Calculated properties

At the DFT-PBEsol level, PdNb2 in P4/nmm, #129 shows a formation energy of -0.23 eV per atom.

At the rVV10 level, In3AgZr4 in P4/mmm, #123 shows a calculated band gap of 0.00 eV.

According to DFT-HSE06, thortveitite-type yttrium disilicate has a calculated band gap of 6.62 eV.

According to LDA (VWN), RhAl2Cu2 in P4/m (-1% biaxial strain in the (001) plane) has a density of states within about 0.2 eV of the Fermi level of 0.416 states/eV per atom.